formula	symmetry	case	functional	result
SrLaAuGe	F-43m	-	WC	density of states within about 0.2 eV of the Fermi level 0.192 states/eV per atom; mean Fermi velocity 3.918 10⁵ m/s
YCu$_{3}$P$_{2}$	P$\bar{3}$m1	(11$\bar{2}$0) face, 5.9 Å thick film	r²SCAN	density of states within about 0.2 eV of the Fermi level 0.219 states/eV per atom